Simulation summary

At the TM level, CuS (space group P63mc) (remark: doubtful) shows a relative total energy (C2/m phase taken as zero) of 25.03 meV/atom.

According to r2SCAN+D3(BJ), GaAlS2 (space group Cm, no. 8) has a calculated min. direct gap of 2.387 eV.

According to PET-OMat-S (machine-learned potential), AgInS (space group R-3m, no. 166) has a volume of 25.8 A^3/atom.

At the MS-PBEl level, MoNb2S2Se4 (space group P3m1, no. 156) (+2.4% strain along [11-20], no Poisson relaxation) shows an electronic density of states near the Fermi level (within about 0.2 eV) of 0.575 states/eV per atom.

At the PBEsol level, AuAgV4S8 (space group Cm, no. 8) (under an applied pressure of 1.5 GPa) shows a volume of 18.1 A^3/atom.

According to RPA@PBEsol, IrNiCo (space group P3m1, no. 156) (remark: doubtful: it includes the strain energy of another functional's geometry) has a formation enthalpy of 0.02 eV per atom.

At the BLYP level, Fe2WCSn (space group P4/mmm, no. 123) ((001) in-plane biaxial strain of +2%) shows an electronic density of states near the Fermi level (within about 0.2 eV) of 0.616 states/eV per atom, a near-EF spin polarization of -49.83 % and a maximum local spin moment of 1.966 Bohr magnetons.

According to PBEsol, Lu2Ba3Se6 (space group I4/mmm, no. 139) has a formation enthalpy of -1.89 eV per atom.